Task: estimate the PET-OMAD-S (machine-learned potential) result for Pb4GeS3Se2 [I4mm].
Answer: volume 26 Å³/atom

Task: estimate the DFT-LDA result for Rh3Al [P63/mmc].
Answer: volume 13 Å³/atom

Q: What does HSE06+D3(BJ) give for VNO2F6 [Cmmm] (at 3 GPa)?
A: The volume is 11 Å³/atom.

Task: estimate the r2SCAN meta-GGA result for Na2LaBiTeS3 [Pm] (+1% uniaxial strain along [001]).
Answer: volume 27 Å³/atom

Task: estimate the r2SCAN meta-GGA result for RaMgPH [P3m1].
Answer: volume 23 Å³/atom

Task: estimate the r2SCAN-L result for SrHfO3 [Cmcm].
Answer: volume 13 Å³/atom

Q: What does PET-OMat-S (machine-learned potential) give for Zr2Ir3Ga2 [R-3m]?
A: The volume is 18 Å³/atom.

Task: estimate the HSE06 hybrid DFT result for InBPSb [R3m].
Answer: volume 21 Å³/atom

Q: What does SCAN+rVV10 give for Cs4OBrI [I4mm]?
A: The volume is 44 Å³/atom.

Task: estimate the r2SCAN meta-GGA result for ordered Si0.25Ge0.75O2 [P1].
Answer: volume 17 Å³/atom

Task: estimate the r2SCAN meta-GGA result for Sc2Ni2Si [Immm] (-1.5% biaxial strain in the (001) plane).
Answer: volume 15 Å³/atom

Q: What does HSE12 give for VGe [P213]?
A: The volume is 14 Å³/atom.